Calculated properties

* Al/Ni-terminated NiAl(110) with adsorbed Ni(C$_2$H$_4$)Cl: RPBE//rev-vdW-DF2 (remark: the same calculation in rev-vdW-DF2 missed its lab check) formation energy taking Ni(s), CH$_4$(g), HCl(g) and H$_2$(g) as the reference states 1.50 eV
* amorphous WO$_3$ with an OH density of 4.1 nm⁻², as a model of native W oxide, reaction O-H* + MoCp2H2 → O-MoH2(C5H5)* + CpH (MoCp2H2 = bis(cyclopentadienyl)dihydridomolybdenum), 1.46 nm² cell, gas at 10 Pa: transition-state theory on HSE06-D3(BJ)//r2SCAN+rVV10 (remark: r2SCAN+rVV10 missed its lab check on sticking probabilities; one patch of a glass that a learned potential made) log10 of the net rate per site in s⁻¹ at 150 °C, for this reaction in the absence of competing ones -4.1, log10 of the net rate per site in s⁻¹ at 250 °C, for this reaction in the absence of competing ones -1.4, log10 of the net rate per site in s⁻¹ at 350 °C, for this reaction in the absence of competing ones -0.5, log10 of the net rate per site in s⁻¹ at 450 °C, for this reaction in the absence of competing ones 0.1